Computed values

Formula & Case & Theory & Remark & E_th (thermochemical, 0 K) [eV] \\
\hline
the gas-phase dissociative ionization e⁻ + MoMeCl2 → MoMeCl + Cl⁺ + 2 e⁻ & - & CCSD(T)//ωB97X-D3(BJ) & not checked against measurements & 16.96 \\
gas-phase ion-pair formation e⁻ + Hf(CH2SiMe3)Cl3 → Hf(CH2SiMe3)Cl2⁺ (rearranged) + Cl⁻ + e⁻ & - & ωB97M-V//ωB97X-D3(BJ) & not checked against measurements & 7.54 \\
gas-phase dissociative electron attachment e⁻ + SiH2MeCl → SiH2Me⁻ + Cl & - & r²SCAN-D4//ωB97X-D3(BJ) & not checked against measurements & 3.72 \\
CO⁺ + CoF(CO) + 2e⁻ fragmentation channel of gas-phase CoF(CO)2 under electron impact & - & PBE0-D3(BJ)//ωB97X-D3(BJ) & not checked against measurements & 14.90 \\
the gas-phase dissociative ionization e⁻ + AlMe3(OMe2) → AlMe3 + Me2O⁺ + 2 e⁻ & - & B2GP-PLYP-D3(BJ)//ωB97X-D3(BJ) & not checked against measurements & 10.67 \\
gas-phase ion-pair formation e⁻ + Mo(cod)(CO)3 → Mo(cod)(CO)2⁻ + CO⁺ + e⁻ & cod: 1,5-cyclooctadiene & PBE0-D3(BJ)//ωB97X-D3(BJ) & not checked against measurements & 14.91 \\
the gas-phase ion-pair formation e⁻ + SiF3(hfac) → SiF3⁺ + hfac⁻ + e⁻ & hfac: hexafluoroacetylacetonato & ωB97M-V//ωB97X-D3(BJ) & not checked against measurements & 9.71 \\
fragmentation of a free BaO molecule into Ba⁺ + O⁻ by inelastic electron scattering & - & CCSD(T)//ωB97X-D3(BJ) & not checked against measurements & 9.35 \\